With LDA, we obtain for the (100) face of In2AlAs3 [I-4m2] (4.2 Å thick) (remark: doubtful: it includes the strain energy of another functional's geometry) a surface energy σ of 0.61 J/m^2.

Calculations on the (100) face of GaAlP2 [Pmn21] (5.8 Å thick) with rSCAN (remark: doubtful: it includes the strain energy of another functional's geometry) yield a surface energy σ of 0.94 J/m^2.

With LDA, we obtain for the (110) face of InSn [P4/mmm] (7.0 Å thick) (remark: doubtful: it includes the strain energy of another functional's geometry) a surface energy σ of 0.61 J/m^2.

With PBE, we obtain for the (110) face of Sc3Y2N5 [I4/mmm] (7.1 Å thick) a surface energy σ of 0.96 J/m^2.

Calculations on the (110) face of PtInGa [F-43m] (8.8 Å thick) with PET-OMat-S (machine-learned potential) yield a surface energy σ of 0.68 J/m^2.

Calculations on the (10-10) surface of NiZnSn2 [P-3m1] (7.2 Å film) with PET-OMat-S (machine-learned potential) yield a surface energy σ of 0.72 J/m^2.

Calculations on the (001) face of MoFe2B4 [Immm] (18.8 Å thick) with PBEsol yield a surface energy σ of 2.74 J/m^2.

Calculations on the (110) face of rutile-type silicon dioxide (15.0 Å thick) with PBE yield a surface energy σ of 1.08 J/m^2. In the lab, SiO2 (phase not stated) shows a mean surface energy of 0.307 J/m² (silica).

With PBE, we obtain for the (11-20) face of GeSnC2 [R3m] (6.8 Å thick) a surface energy σ of 0.58 J/m^2.

Calculations on the (100) face of θ-Al2Cu [I4/mcm] (5.9 Å thick) with EAM (force field) yield a surface energy σ of 1.19 J/m^2.

With PET-OMAD-S+D3(BJ) (machine-learned potential), we obtain for the (11-20) face of In2AlP2As [P3m1] (8.2 Å thick) a surface energy σ of 0.91 J/m^2.

With revPBE, we obtain for the (111) face of nickel (Ni) (9.9 Å thick) (remark: doubtful: it includes the strain energy of another functional's geometry) a surface energy σ of 1.67 J/m^2. When Ni (Fm-3m) is measured, the mean surface energy is 2.28 J/m² (solid-vapor surface).

Calculations on the (10-10) face of silicon carbide (SiC) [P63/mmc] (7.5 Å thick) with non-SCC DFTB (tight binding) yield a surface energy σ of 1.45 J/m^2. Experimentally, SiC (hexagonal, P63mc) has a mean surface energy of 3 J/m².

With PBE, we obtain for the (100) face of TaNbN2 [Imm2] (5.9 Å thick) a surface energy σ of 2.90 J/m^2.

Calculations on the (010) surface of LaYSc2O6 [Cm] (6.9 Å film) with SevenNet-l3i5 (machine-learned potential) yield a surface energy σ of 1.03 J/m^2.

With LDA, we obtain for the (100) face of Pd2PtCo3O6 [C2/m] (19.0 Å thick) a surface energy σ of 2.47 J/m^2.

With PBE+D3, we obtain for the (100) face of MgHg4S5 [I-4m2] (4.1 Å thick) (remark: doubtful: it includes the strain energy of another functional's geometry) a surface energy σ of 0.50 J/m^2.

Calculations on the (100) surface of TiO2(B) [C2/m] (17.5 Å film) with SevenNet-l3i5 (machine-learned potential) (remark: doubtful: a label or description may not fit the structure that was computed) yield a surface energy σ of 1.27 J/m^2. In the lab, TiO2 (rutile, P42/mnm) shows a mean surface energy of 2.2 J/m² (calorimetry).

With PBEsol, we obtain for the (11-20) face of In2PSb [P3m1] (4.4 Å thick) a surface energy σ of 0.38 J/m^2.

With r2SCAN, we obtain for the (0001) face of lutetium (Lu) [P63/mmc] (16.4 Å thick) (remark: doubtful: it includes the strain energy of another functional's geometry) a surface energy σ of 1.29 J/m^2.

Calculations on the (100) face of rutile vanadium dioxide [P42/mnm] (9.1 Å thick) with PBE+U (remark: doubtful: it includes the strain energy of another functional's geometry) yield a surface energy σ of 0.67 J/m^2.

Calculations on the (010) face of Pb3S2Se [Immm] (12.0 Å thick) with LDA (remark: doubtful: it includes the strain energy of another functional's geometry) yield a surface energy σ of 0.30 J/m^2.

Calculations on the (010) surface of VPtNi [Imm2] (5.5 Å film) with PBEsol (remark: doubtful: it includes the strain energy of another functional's geometry) yield a surface energy σ of 3.10 J/m^2.

With PBE, we obtain for the (001) face of rock-salt lanthanum antimonide [Fm-3m] (6.5 Å thick) a surface energy σ of 0.48 J/m^2.